1. monoclinic zirconium(IV) oxide (space group P21/c), hydrogen interstitial defect paired with a lanthanum-for-zirconium substitution, charge state -2: r2SCAN net atomic charge from Bader analysis for one O atom 1.9 Å from the center of the defect -1.28 e, net atomic charge from Bader analysis for one O atom 2.1 Å from the center of the defect -1.29 e, net atomic charge from Bader analysis for one Zr atom 2.7 Å from the center of the defect 2.59 e, net atomic charge from Bader analysis for one O atom 2.7 Å from the center of the defect -1.36 e, mean Bader charge on 2 O atoms at 2.8 Å from the defect centre -1.29 e, net atomic charge from Bader analysis for one O atom 2.9 Å from the center of the defect -1.31 e
2. h-boron nitride (space group P63/mmc), magnesium-for-boron substitution, at the measured lattice, charge +1, spin 1, about C3v symmetry, nucleus: B with 3 N at 1.44 to 1.45 Å, 3.82 Å from the atom with the most spin, mean of 3 alike: DD-PBE0 on HSE06 geometries isotropic component of the boron-11 hyperfine interaction -0.85 MHz, axial part b of the boron-11 hyperfine tensor (where A∥ = a + 2b) 0.25 MHz, ¹¹B nuclear quadrupole coupling eQV_zz/h 3.73 MHz, spin-up minus spin-down electron count in the atom's Voronoi cell -0.002 electrons
3. the reaction Si3H8* → SiH3SiHSiH3* + H* on Si-terminated tetragonal MoSi2(112) precovered with 5.6 I per nm², 1.24 nm² cell: harmonic transition-state theory on RPBE//rev-vdW-DF2 (remark: the surface itself rearranges; the layer rearranges into a higher form than its reference, and a lower one may exist; the barrier may be far too high, as the path may not begin at the reactant's lowest pose; the search may have missed a lower arrangement of the layer) log10 of the reverse rate coefficient in s⁻¹ per surface site at 300 °C, for unit coverages of the reacting species 2.5
4. gas-phase protolysis ScCp2Cl + HCOOH → Sc(HCOO)CpCl + CpH: PBE0-D3(BJ)//ωB97X-D3(BJ) (remark: the same calculation in ωB97M-V missed its lab check on transition metals' reaction enthalpies) enthalpy change of the reaction at 298 K -34.4 kJ/mol
5. ClF3 adsorbed on GaN(0001), with NH2 on three in four of the top Ga atoms and NH3 on the rest, coverage 0.95 per nm², intact: r2SCAN+rVV10 (remark: the slab has an unscreened polarization field; at best metastable, as a reacted form is lower in r2SCAN+rVV10) length of the shortest adsorbate-to-surface Cl-N bond 2.18 angstrom, shortest N-H···F hydrogen bond length, from surface H to acceptor F 1.85 angstrom, largest change in chlorine-fluorine bond length on adsorption 0.131 angstrom
6. Rh(CH2CHCH2) adsorbed on Al/Rh-terminated RhAl(110) precovered with 3.0 I per nm², 1.01 nm² cell: rev-vdW-DF2 (remark: this method missed its lab check on clean surfaces) formation energy (reference species: Rh(s), CH4(g), H2(g)) 2.43 eV, adsorption energy difference from the bare surface (positive if weaker) -0.50 eV
7. amorphous In-Ga oxide (In:Ga = 2:1), O atom (bonded to 1 In and 2 Ga; 3.90 Å from the defect) at an O vacancy (charge +2; the missing O was bonded to 3 In and 1 Ga; nearest metals In at 2.3 Å, Ga at 2.4 Å, In at 2.5 Å, In at 3.2 Å and Ga at 3.5 Å): r2SCAN (remark: not checked against measurements; a learned potential made the glass; without the cell's charged background, about 0.2 eV higher per unit of positive charge; with the core hole its sign may differ) initial-state O 1s core-level shift (CLS) from the mean O binding energy in the defect-free film 0.43 eV, ΔEB(O 1s, initial state) with respect to the same site in the defect-free cell -0.01 eV
8. bare bixbyite Y2O3(111), reaction Y(dmae)* + Hdmae(g) → Y(dmae)2* + H* (on O) (dmae = 2-dimethylaminoethoxide) at a top Y atom (originally bonded to 5 O), 1.94 nm² cell: r2SCAN+rVV10 (remark: not checked against measurements; a state may be metastable) reaction energy for uptake of the ligand -2.14 eV